Computed values

* TlCuHfS₃ (P2₁/m): r²SCAN heat of formation -1.17 eV atom⁻¹
* Sr₂V₃O₉ (Cc): r2SCAN+U heat of formation -2.85 eV atom⁻¹